DFT results

half-Heusler TiCoSb(110) (#216); r2SCAN (remark: on (110), with the saddle 0.50 eV below the gas); dissociative adsorption barrier of gas-phase H2 (r2SCAN): 0 eV
NiCu2ZnSb2(012) (#24); r2SCAN (remark: on (012), next to Cu and Ni); dissociative adsorption barrier of gas-phase H2 (r2SCAN): 0.07 eV; dissociation barrier of adsorbed H2 (r2SCAN): 0.18 eV; r2SCAN TS energy for H2 dissociation relative to the gas-phase molecule and clean surface: 0.07 eV
AgAlS2(010) (#33); r2SCAN (remark: on (010), next to Al and S); dissociative adsorption barrier of gas-phase H2 (r2SCAN): 0.95 eV; dissociation barrier of adsorbed H2 (r2SCAN): 1.04 eV; r2SCAN TS energy for H2 dissociation relative to the gas-phase molecule and clean surface: 0.95 eV; final-state energy for H2 dissociation onto adjacent sites (r2SCAN): 0.01 eV
MnPt2Zn2Al2(01-15) (#166); r2SCAN (remark: on (01−15), nearest to Pt); dissociative adsorption barrier of gas-phase H2 (r2SCAN): 0.09 eV
ScIn2O2(0001) (#166); r2SCAN (remark: on the second side of (0001), next to In); dissociative adsorption barrier of gas-phase H2 (r2SCAN): 1.29 eV; final-state energy for H2 dissociation onto adjacent sites (r2SCAN): 0.80 eV; r2SCAN TS energy for H2 dissociation relative to the gas-phase molecule and clean surface: 1.29 eV
Y5ZrGe3Se3(10-1) (#8); r2SCAN (remark: on the second side of (10−1), next to Ge and Zr); dissociative adsorption barrier of gas-phase H2 (r2SCAN): 0.1 eV; dissociation barrier of adsorbed H2 (r2SCAN): 0.43 eV; r2SCAN TS energy for H2 dissociation relative to the gas-phase molecule and clean surface: 0.10 eV; final-state energy for H2 dissociation onto adjacent sites (r2SCAN): 0.08 eV
Th2BeGa2Si3(0001) (#194); r2SCAN (remark: on (0001), next to Ga and Si); dissociative adsorption barrier of gas-phase H2 (r2SCAN): 1.43 eV; r2SCAN TS energy for H2 dissociation relative to the gas-phase molecule and clean surface: 1.43 eV; final-state energy for H2 dissociation onto adjacent sites (r2SCAN): 0.45 eV
Nb3Si5As(20-1) (#5); r2SCAN (remark: on (20−1), with the saddle 0.15 eV below the gas); dissociative adsorption barrier of gas-phase H2 (r2SCAN): 0 eV
Mg8Hg4Ti8O11(0001) (#166); r2SCAN (remark: on (0001), next to Hg); dissociative adsorption barrier of gas-phase H2 (r2SCAN): 2 eV; final-state energy for H2 dissociation onto adjacent sites (r2SCAN): 1.51 eV; r2SCAN TS energy for H2 dissociation relative to the gas-phase molecule and clean surface: 2.00 eV
Ta4GaPb2(001) (#139); r2SCAN (remark: on (001), next to Ta); dissociative adsorption barrier of gas-phase H2 (r2SCAN): 1.26 eV; r2SCAN TS energy for H2 dissociation relative to the gas-phase molecule and clean surface: 1.26 eV; final-state energy for H2 dissociation onto adjacent sites (r2SCAN): 0.81 eV
Co4GeP3(11-2) (#11); r2SCAN (remark: on (11−2), nearest to Co); dissociative adsorption barrier of gas-phase H2 (r2SCAN): 0.09 eV
CuNbO3(001) (#12); r2SCAN (remark: on (001), with the saddle 0.09 eV below the gas); dissociative adsorption barrier of gas-phase H2 (r2SCAN): 0 eV
RbCr3O5(10-1) (#11); r2SCAN (remark: on (10−1), next to Cr and O); dissociative adsorption barrier of gas-phase H2 (r2SCAN): 0.5 eV; dissociation barrier of adsorbed H2 (r2SCAN): 0.70 eV; r2SCAN TS energy for H2 dissociation relative to the gas-phase molecule and clean surface: 0.50 eV; final-state energy for H2 dissociation onto adjacent sites (r2SCAN): -0.03 eV
Sc5Tl2B8(0001) (#166); r2SCAN (remark: on (0001), next to Tl); dissociative adsorption barrier of gas-phase H2 (r2SCAN): 1.59 eV; r2SCAN TS energy for H2 dissociation relative to the gas-phase molecule and clean surface: 1.59 eV; final-state energy for H2 dissociation onto adjacent sites (r2SCAN): 1.04 eV
RhV7S14 (P-3), (0001) surface; r2SCAN (remark: on the Rh side of (0001), with the saddle 0.20 eV below the gas); dissociative adsorption barrier of gas-phase H2 (r2SCAN): 0 eV
Mg9NiAg6(110) (#221); r2SCAN (remark: on the Mg5NiAg2 side of (110), nearest to Ni); dissociative adsorption barrier of gas-phase H2 (r2SCAN): 0.13 eV; r2SCAN TS energy for H2 dissociation relative to the gas-phase molecule and clean surface: 0.13 eV
Ba3Pb2O3 (P4/nmm), (001) surface; r2SCAN (remark: on the BaO side of (001), nearest to Ba and O); dissociative adsorption barrier of gas-phase H2 (r2SCAN): 0.05 eV; dissociation barrier of adsorbed H2 (r2SCAN): 0.14 eV; r2SCAN TS energy for H2 dissociation relative to the gas-phase molecule and clean surface: 0.05 eV
Y6PtTe5(01-14) (#164); r2SCAN (remark: on (01−14), next to Y); dissociative adsorption barrier of gas-phase H2 (r2SCAN): 0.1 eV; dissociation barrier of adsorbed H2 (r2SCAN): 0.27 eV; r2SCAN TS energy for H2 dissociation relative to the gas-phase molecule and clean surface: 0.10 eV
Pd5Cu4Be9 (P4/mmm), (110) surface; r2SCAN (remark: on the PdBe side of (110), next to Pd); dissociative adsorption barrier of gas-phase H2 (r2SCAN): 0.24 eV; r2SCAN TS energy for H2 dissociation relative to the gas-phase molecule and clean surface: 0.24 eV
CaLa2ZrO6(010) (#14); r2SCAN (remark: on (010), nearest to O); dissociative adsorption barrier of gas-phase H2 (r2SCAN): 0.06 eV; dissociation barrier of adsorbed H2 (r2SCAN): 0.20 eV; r2SCAN TS energy for H2 dissociation relative to the gas-phase molecule and clean surface: 0.06 eV
Ti6TaV7S26 (P-3), (0001) surface; r2SCAN (remark: on the Ta side of (0001), next to Ta); dissociative adsorption barrier of gas-phase H2 (r2SCAN): 0.06 eV; dissociation barrier of adsorbed H2 (r2SCAN): 0.39 eV; r2SCAN TS energy for H2 dissociation relative to the gas-phase molecule and clean surface: 0.06 eV; final-state energy for H2 dissociation onto adjacent sites (r2SCAN): -0.49 eV
Pr2Co3Ge5 (Ibam), (010) surface; r2SCAN (remark: on (010), nearest to Co); dissociative adsorption barrier of gas-phase H2 (r2SCAN): 0.59 eV; final-state energy for H2 dissociation onto adjacent sites (r2SCAN): -0.05 eV
Dy2Mg2NiCuBi4(10-116) (#160); r2SCAN (remark: on the first side of (1 0 −1 16), with the saddle 0.63 eV below the gas); dissociative adsorption barrier of gas-phase H2 (r2SCAN): 0 eV
Ir3Zn2Al2(001) (#139); r2SCAN (remark: on (001), next to Ir and Zn); dissociative adsorption barrier of gas-phase H2 (r2SCAN): 1.08 eV; r2SCAN TS energy for H2 dissociation relative to the gas-phase molecule and clean surface: 1.08 eV; final-state energy for H2 dissociation onto adjacent sites (r2SCAN): 0.19 eV